Computed values

When rhombohedral Au4CuMg2Sn (#166) is calculated with vdW-DF2, the density of states within about 0.2 eV of the Fermi level is 0.289 states/eV per atom. We ran vdW-DF3-opt2 on AlB2-type B2Sc (10-11) (thickness t = 4.3 Å) and found that its density of states within about 0.2 eV of the Fermi level is 0.686 states/eV per atom. We ran HISS on monoclinic Fe2Pd5Pt2 (#12) and found that its density of states within about 0.2 eV of the Fermi level is 0.368 states/eV per atom, its spin polarisation near the Fermi level is -45.75 % and its largest spin moment on one atom is 3.772 μB. When tetragonal AgIn8 (#139) is calculated with HSE06, the density of states within about 0.2 eV of the Fermi level is 0.396 states/eV per atom. When a (110) thin film of GaHf2Nb (around 7 Å in thickness) is calculated with v2-sregTM, the density of states within about 0.2 eV of the Fermi level is 1.054 states/eV per atom. We ran r2SCAN+SOC on orthorhombic CuIr2Si3Sr2 (010) (#38) (thickness t = 10.5 Å) and found that its density of states within about 0.2 eV of the Fermi level is 0.536 states/eV per atom. We ran HSE06 on a (110) thin film of CV2 (~7 Å thick, outermost V replaced by Mo) and found that its density of states within about 0.2 eV of the Fermi level is 0.675 states/eV per atom. When monoclinic AuV (010) (#11) (thickness t = 5.5 Å) is calculated with r²SCAN, the density of states within about 0.2 eV of the Fermi level is 0.733 states/eV per atom. We ran PBEsol+D3(BJ) on tetragonal Al2Ga2Mg (100) (#139) (thickness t = 10.3 Å) (remark: doubtful) and found that its density of states within about 0.2 eV of the Fermi level is 0.383 states/eV per atom. We ran HSE06 on tetragonal PtTa (110) (#129) (thickness t = 9.4 Å) and found that its density of states within about 0.2 eV of the Fermi level is 0.614 states/eV per atom. We ran PBEsol on Y5AgIn4 (P4/mmm) and found that its density of states within about 0.2 eV of the Fermi level is 0.710 states/eV per atom, its shear modulus (Hill average) is 28.86 GPa, its Young's modulus (Hill average) is 75.64 GPa, its elastic constant C11 is 88.79 GPa, its elastic constant C12 is 47.91 GPa and its elastic constant C13 is 60.99 GPa. When tetragonal As2FeU (100) (#129) (thickness t = 3.9 Å) is calculated with PBEsol (remark: doubtful), the density of states within about 0.2 eV of the Fermi level is 1.476 states/eV per atom, the spin polarisation near the Fermi level is 60.35 % and the largest spin moment on one atom is 1.118 μB. When tetragonal FeSiY (100) (#129) (thickness t = 10.0 Å) is calculated with BEEF-vdW, the density of states within about 0.2 eV of the Fermi level is 0.909 states/eV per atom, the spin polarisation near the Fermi level is -40.52 % and the largest spin moment on one atom is 1.499 μB. We ran HSE06 on cubic HfRuSb (110) (#216) (thickness t = 13.2 Å) and found that its density of states within about 0.2 eV of the Fermi level is 0.650 states/eV per atom. When trigonal AuPd2Te6 (#162) is calculated with r²SCAN, the density of states within about 0.2 eV of the Fermi level is 0.524 states/eV per atom. When cubic CaMgYZn (#216) is calculated with r2SCAN+SOC, the density of states within about 0.2 eV of the Fermi level is 0.631 states/eV per atom and the mean Fermi velocity is 5.010 10⁵ m/s. We ran LDA on tetragonal AlPdZr2 (110) (#123) (thickness t = 6.4 Å) and found that its density of states within about 0.2 eV of the Fermi level is 0.860 states/eV per atom. We ran PBEsol on the (100) surface of ScAlGe (Cmcm) (5.9 Å film) (remark: doubtful) and found that its density of states within about 0.2 eV of the Fermi level is 0.603 states/eV per atom. When tetragonal Ge3IrSr (#107) is calculated with r2SCAN+SOC, the density of states within about 0.2 eV of the Fermi level is 0.344 states/eV per atom. When tetragonal NiTi2 (101) (#140) (thickness t = 13.2 Å) is calculated with LDA, the density of states within about 0.2 eV of the Fermi level is 1.497 states/eV per atom. When a (10-10) film of Y3PdAl3Si2 (about 12 Å thick (on the ordered crystal's own axes)) is calculated with HSE06, the density of states within about 0.2 eV of the Fermi level is 0.192 states/eV per atom. When the (101) surface of PtPd3Au2 (P4/mmm) (13.6 Å film) is calculated with vdW-DF3-opt1, the density of states within about 0.2 eV of the Fermi level is 1.341 states/eV per atom. When AgCuSn (I4/mmm) is calculated with BEEF-vdW, the density of states within about 0.2 eV of the Fermi level is 0.318 states/eV per atom. When the (001) surface of Ni8Sb (I4/mmm) (7.2 Å film) is calculated with MVS, the density of states within about 0.2 eV of the Fermi level is 1.586 states/eV per atom, the spin polarisation near the Fermi level is -72.88 % and the largest spin moment on one atom is 0.669 μB.